First-principles data

With r²SCAN, we obtain for Ti$_{2}$ZnGe$_{3}$ (Amm2) a length of lattice vector a of 3.668 angstrom, a unit-cell parameter b of 3.671 angstrom, a c-axis length of 13.97 angstrom, a calculated density of 6.691 g/cm^3, an average nearest-neighbor distance ⟨d$_{NN}$⟩ of 2.613 angstrom and a shortest Ti–neighbor distance in the first coordination shell of 2.619 angstrom.